Crystal & Functional & Remark & Hopping diffusion barrier E_hop along the lowest-barrier direction [eV] \\
\hline
one adsorbed Ti atom on a (100)-oriented Cu substrate compressed by 1.5% along both in-plane directions & RPBE & not checked against measurements & 0.429 \\